First-principles data

near-interface P vacancy, Al₂O₃ on In-terminated (001) InP, 4.9 Å into the InP from interface 2, the lower cation-terminated (001) face of InP against Al2O3, at a site bonded to 4 In / HISS (remark: one site in one model; the same calculation in HSE06 missed its lab check) / E(+3/+1) − EV, with EV of InP: 0.50 eV / E(+1/-1) − EV, with EV of InP: 1.31 eV